Calculated properties

LiTi₂C in R3m by HSE12 (remark: without LO-TO splitting) → highest zone-center phonon 656 cm⁻¹
Sc₂N in R3̄m by DFT-r2SCAN → formation energy -1.42 eV per atom